crystal & space group & theory & isotropic Eliashberg T_c [K] \\
\hline
In4As3S & I-42m, no. 121 & isotropic Eliashberg theory in r²SCAN & 0.2 \\
Sc2RuZn3 & R-3m, no. 166 & isotropic Eliashberg theory in r²SCAN & 0.4 \\
YRu2Si2 & I4/mmm, no. 139 & isotropic Eliashberg theory in r²SCAN & 0.0 \\
Li3YIn4 & R-3m, no. 166 & isotropic Eliashberg theory in r²SCAN & 3.6 \\